Computed values

r2SCAN+rVV10 gives the removal of one surface atom as GeH3(g) on H-terminated Ge(111) (one H per top Ge atom) with 6.4 H per nm² additionally adsorbed (1.25 nm² cell) (remark: not checked against measurements; a rebuilt layer, which a real surface needn't reach; an upper bound) an energy cost of removal at the easiest site found, with any ligands abstracted from the surface of 3.04 eV.